Computed values

| Crystal | Symmetry | System | Functional | Remark | Result |
|---|---|---|---|---|---|
| gaseous Ir(thd)(CO) | - | name: carbonyl(2,2,6,6-tetramethyl-3,5-heptanedionato)iridium | binary-encounter-Bethe (BEB) theory on G0W0 levels//ωB97X-D3(BJ) | not checked against measurements | electron-impact TICS at 50 eV 41.2 Å²; electron-impact TICS at 70 eV 43.7 Å²; electron-impact TICS at 100 eV 42.8 Å²; electron-impact TICS at 200 eV 34.3 Å²; electron-impact TICS at 500 eV 20.3 Å²; electron-impact TICS at 1000 eV 12.4 Å² |
| Al(CH3)3 on RuAl(100) with Al termination and an Cl precoverage of 5.6 per nm² | - | 1.07 nm² cell | rev-vdW-DF2 | this method missed its lab check on clean surfaces; the search may have missed a lower arrangement of the layer | chemisorption or physisorption energy (negative if bound) -1.79 eV; change in adsorption energy relative to the clean surface (positive = weaker binding) -0.30 eV |
| surface reaction SiH3CH3* → CH3* + SiH3* over Si-terminated C54-phase TiSi2(111) pre-covered by 4.4 adsorbed CH3CH(CH3)O per square nanometre | - | 1.36 nm² cell | harmonic transition-state theory on rev-vdW-DF2 | this method missed its lab check on clean surfaces' barriers; the layer has a lower arrangement that the search missed; the surface itself rearranges; counts from the reactant's rearranged layer; the top may be too high, as its layer is in a higher form than the reactant's; the search may have missed a lower arrangement of the layer | decadic logarithm of the reactive sticking coefficient at 300 °C in the absence of blocking by the layer -20.5 |
| monoclinic hafnium oxide | P21/c | aluminum-niobium pair (Al_Hf–Nb_Hf), in its lowest form at each charge | HSE06 hybrid DFT | not checked against measurements | relaxation volume ΔV_rel of the 0 charge state -8.4 Å3; slope of the defect formation energy versus biaxial strain in the (001) plane (tensile positive) for charge state 0 253 meV/%; slope of defect formation energy vs. axial tensile strain, uniaxial stress in the [100] direction, q = 0 63 meV/% |
| NbC (niobium carbide) | Fm-3m | in shear on (110) along [1-10], other stresses relaxed | r2SCAN meta-GGA | this method missed its lab check; in r2SCAN an instability sets in before the peak | ideal shear strength (ISS) taken as the first peak in true stress 36.0 GPa; theoretical strength as a fraction of the shear modulus (τth/μ) 0.131 |
| NiSi (nickel monosilicide) | Pnma | isolated 1.11 nm thick (001) slab, 16 atomic layers, both faces Si-terminated and cut 0.59 Å above the next Ni layer, with 5.9 H atoms/nm² adsorbed in an ordered layer on the top face | RPBE on rescaled r²SCAN geometries | - | DOS(EF) normalised by the number of atoms in the conductor 0.422 states/(eV atom) |
| the gas-phase dissociative ionization e⁻ + Mo(NMe2) → Mo + NMe2⁺ (rearranged) + 2 e⁻ | - | - | r²SCAN-D4//ωB97X-D3(BJ) | not checked against measurements | thermochemical threshold Eth(0 K) 8.06 eV |
| MgO (magnesium oxide) | - | boron-scandium pair (B_Mg–Sc_Mg), charge +1, Cs symmetry, local vibrational mode: the 3rd highest of 3 | r2SCAN meta-GGA | its lab check passed, but had no case like this | harm. freq. 760 1/cm; mode wavenumber in the harmonic approximation (defect B as B-10 rather than B-11) 781 1/cm; ω_harm (¹⁶O→¹⁸O, one O at 1.55 Å from defect B) 756 1/cm |